According to r2SCAN + one-dimensional multiphonon theory with HSE06 coupling, an iron substitutional on hafnium in monoclinic hafnium(IV) oxide (total magnetization (μB): 4 for q = 0, 5 for q = -1) (remark: the spin is unsure; the host also self-traps holes; from an extrapolated curve; near or past the s-wave limit, so it only shows fast capture; such values missed their lab check badly, and real capture can be far faster) has a direct multiphonon capture cross-section at 300 K (hole capture at charge -1) of 2.7e-14 cm².
At the RPBE//rev-vdW-DF2 level, an adsorbed layer of N,N'-dimethylacetamidinate (Me-amd) ligands on ruthenium (10-11) (0.93 nm² cell, Me-amd: N,N'-dimethylacetamidinate) (remark: not checked against measurements; a forced packing, past saturation) shows a mean formation energy per adsorbate (4.3 per nm², against CH4(g), NH3(g) and H2(g)) of 6.54 eV.
According to PBEsol on r2SCAN+rVV10 geometries, a slab of Pca2_1 Hf0.5Zr0.5O2(111) in contact on both sides with the (111) surface of short-circuited platinum electrodes (monodomain ordered-alloy ferroelectric 6 cation layers thick, fcc Pt constrained to its in-plane lattice, abrupt interfaces, polarization with respect to Fm-3m fluorite) (remark: the same calculation in HSE06 missed its lab check; an electrode reconstructed) has an electron barrier (interface that the polarization points away from) of 2.09 eV, an electron barrier (interface that the polarization points toward) of 2.10 eV, a hole barrier (interface that the polarization points away from) of 1.92 eV and a hole barrier (interface that the polarization points toward) of 1.91 eV.
According to HSE06//r2SCAN+rVV10, a rearranged OH-bearing amorphous SiO2 surface at an adsorbed HCl coverage of 2.8 nm⁻² (1.45 nm² surface cell) (remark: a rebuilt layer, which a real surface needn't reach; one patch of a glass that a learned potential made) has a shift of the vacuum level from the unmodified surface (against the potential deep in the slab) of 0.73 eV.
According to rev-vdW-DF2//r2SCAN+rVV10, the reaction H(g) → H(surface) on H-covered Ni(110) at a coverage of 1.5 H atoms/nm², starting from the clean surface (0.68 nm² surface cell) (remark: r2SCAN+rVV10 missed its lab check; its electronic state is in doubt) has a mean reaction energy (from zero up to this coverage) of -2.81 eV.
At the ωB97M-V/C-PCM//B3LYP-D4 level, the aqueous cleavage of the Si-O bond of Si(OH)3-OSi(OH)3 (a cluster model of SiO2) by HF2⁻ (3 further explicit waters, etchant at 1 mol/L, associative path) (remark: this method missed its lab check) shows a Gibbs energy of the reactant complex relative to the separated reactants (25 °C) of -9.8 kJ/mol, a Gibbs energy of the first transition state relative to the separated reactants (Si-F forms and H transfer, 25 °C) of 39.6 kJ/mol, a Gibbs energy of the first intermediate relative to the separated reactants (adduct, 25 °C) of 19.5 kJ/mol, a Gibbs energy of the second transition state relative to the separated reactants (H transfer, 25 °C) of 25.5 kJ/mol, a Gibbs energy of the second intermediate relative to the separated reactants (adduct, 25 °C) of 23.3 kJ/mol and a Gibbs energy of the third transition state relative to the separated reactants (Si-O breaks, 25 °C) of 30.0 kJ/mol.
At the PBEsol ΔSCF on r2SCAN+rVV10 geometries level, a surface Ir atom (bonded to O and 9 Ir, and to Ru of the adsorbate; 1.1 Å below the adsorbate-free surface's top heavy atom; one of 3 alike) beside the adsorbed product of the step RuCp2 → Ru(C5H5)* + C5H5* on (2×2)-O_fcc/Ir(111) at θ_O = 0.25 (θ = 0.98 nm⁻²) (remark: its lab check passed, but had no case like this; the product may have lower forms) shows a core-level Ir 4f7/2 binding energy (from the Fermi level, calibrated to one measured line) of 60.85 eV and a core-level Ir 4f7/2 binding-energy shift (relative to the substrate's own line) of 0.04 eV.
At the transition-state theory on RPBE//r2SCAN+rVV10 level, the reaction O-H* + O-SiCl3* → (O)2SiCl2* + HCl (later ligand exchange; following O-H* + SiCl4 → O-SiCl3* + HCl; the grafted Si is bonded to one O of the surface) on hydroxylated α-Al2O3(0001) surface (15.3 bridging OH nm⁻²) (1.37 nm² surface cell) (remark: r2SCAN+rVV10 missed its lab check on barriers; the products lie above the transition state) shows a log10 of the rate constant of crossing the barrier in s⁻¹ (100 °C) of 1.7, a log10 of the rate constant of crossing the barrier in s⁻¹ (200 °C) of 3.9, a log10 of the rate constant of crossing the barrier in s⁻¹ (300 °C) of 5.2 and a log10 of the rate constant of crossing the barrier in s⁻¹ (400 °C) of 6.2.
According to ωB97M-V//ωB97X-D3(BJ), anion dissociation (CrOBr2⁻ → CrBr2⁻ + O, gas phase) (remark: not checked against measurements; unsure, as CCSD(T) disagrees) has a dissociation energy at 0 K of 4.77 eV.
At the DFT (r2SCAN) level, the hcp Ru(0001) / 15.9 O atoms per nm² / fcc Rh(111) junction (bottom-up layer order, up to 0.3% applied strain, close-packed rows parallel) (remark: an idealized interface) shows a mean Bader charge of the interlayer's O atoms of -0.89 e, a shortest O-Ru distance of 2.04 Å and a shortest O-Rh distance of 2.05 Å.
At the HSE06-D3//r2SCAN+rVV10 level, MoO2Cl2 on the Si(100)-(2×1):H surface, one H on every dimer atom (coverage 0.85 per nm², reacted: split into MoOHCl2 (with H from the surface, on Si) and O (on Si), 1 Mo-O bond opened) (remark: not checked against measurements; other products may be lower) shows a reactive adsorption energy from the gas (negative if exothermic) of -1.80 eV.
According to RPBE, interstitial cobalt in cobalt disilicide (Fm-3m) (remark: the same calculation in r2SCAN missed its lab check on diffusion in compounds) has a migration barrier of 2.29 eV and an activation energy of diffusion, formation plus migration (stoichiometric crystal at 300 °C) of 2.91 eV.
At the scalar-relativistic r2SCAN level, a neutral Ar atom interacting with a neutral Xe atom in vacuum (lowest state found, E(AB) − E(A) − E(B)) (remark: this method missed its lab check on noble gases' repulsion below 80 eV) shows an interaction energy (0.6 Å apart) of 1006.7 eV, an interaction energy (0.7 Å apart) of 611.4 eV, an interaction energy (0.8 Å apart) of 398.1 eV, an interaction energy (0.9 Å apart) of 270.8 eV, an interaction energy (1 Å apart) of 189.5 eV and an interaction energy (1.1 Å apart) of 134.2 eV.
At the harmonic transition-state theory on RPBE//rev-vdW-DF2 level, H loss from CH3NH2* to give CH3NH* and H* on the Si-terminated (10-11) facet of hexagonal-phase MoSi2 shows a log10 of the forward rate constant in s⁻¹ (200 °C) of 4.5, a log10 of the forward rate constant in s⁻¹ (300 °C) of 6.0, a log10 of the forward rate constant in s⁻¹ (400 °C) of 7.1, a log10 of the backward rate constant in s⁻¹ (300 °C, per site at unit coverages) of 2.5 and a log10 of the reaction probability per collision from the gas (300 °C) of -6.2.
At the ωB97M-V//ωB97X-D3(BJ) level, the gas-phase dissociation SiMeF3⁻ → SiMeF2 + F⁻ (remark: not checked against measurements; the ion is at best metastable) shows a dissociation energy at 0 K of 2.79 eV.
According to transition-state theory on r2SCAN+rVV10, MoO2Cl2 adsorbed on a full inhibitor layer of butanethiol (bound by BuSH → C4H9S* + ½ H2; 5.4 per nm²), less one molecule per cell, on clean platinum (111) surface (surface cell area 1.67 nm², p = 10 Pa) (remark: not checked against measurements; it binds more strongly between the inhibitors; rates may be too high at low temperature; the adsorbed precursor is ionized, so this holds only at about one per cell; with estimated vibrations) has a log10 of the equilibrium fractional coverage by the intact molecule, ignoring reactions (400 °C) of -5.3.